h-boron nitride (No. 194), Be_{B}-Be_{B}, at the measured lattice, charge 0, spin 1, about C1 symmetry, nucleus: B with 3 N at 1.44 to 1.46 Å, 3.97 Å from the atom with the most spin by r2SCAN on HSE06 geometries -> quadrupole coupling eQVzz/h of ¹¹B 3.77 MHz, net spin on the atom (in its Voronoi cell) -0.009 electrons